DFT results

Within HISS, V_O with added S near the a-SiO2/a-InGaZnO4 interface (model 2) (z = 6.6 Å into amorphous InGaZnO4, with z = 0 at interface 1) (remark: one site in one model; the same calculation in HSE06 missed its lab check) is found to have a trap energy ET − EV for the +2/0 transition, with respect to the a-InGaZnO4 valence band of 2.03 eV.
oxygen vacancy with incorporated sulfur near the interface between amorphous Al2O3 and the amorphous InGaZnO4 beneath it (z = 6.4 Å into amorphous InGaZnO4, with z = 0 at interface 1) was studied in DFT-r2SCAN (remark: one site in one model; the glass itself may hold the carrier; its depth differs with its charge; the same calculation in HSE06 missed its lab check), where its trap energy ET − EV for the +2/0 transition, with respect to the a-InGaZnO4 valence band equals 1.21 eV.